When substitutional C at the Ru site 4.2 Å below the Al/Ru-terminated RuAl(110) surface (C relaxes off the site) is calculated with rev-vdW-DF2, the height of the carbon atom over the uppermost atoms of the pristine surface is -3.08 angstrom, the C displacement from the ideal lattice site is 2.19 angstrom, the distance from the carbon atom to its nearest ruthenium neighbor is 1.94 angstrom, the distance from the carbon atom to its nearest aluminum neighbor is 1.94 angstrom, the atoms-in-molecules (AIM) charge of carbon is -1.39 e and the maximum host-atom displacement is 0.55 angstrom.